DFT results

At the r2SCAN molecular dynamics level, one impact of a neutral 25 eV He atom on bare W(100) (incident along the normal, on a line that passes 1.87 Å from W at the top and 1.94 Å from W at the top, slab at 0 K, depths below the host's highest atom, negative above it) (remark: one trajectory, not a mean) shows a distance from the projectile to the nearest atom at 0.4 fs of 3.51 Å, a distance from the projectile to the nearest atom at 2.3 fs of 2.98 Å, a distance from the projectile to the nearest atom at 4.1 fs of 2.51 Å, a distance from the projectile to the nearest atom at 6.1 fs of 2.13 Å, a distance from the projectile to the nearest atom at 8 fs of 1.90 Å and a distance from the projectile to the nearest atom at 10.2 fs of 1.27 Å.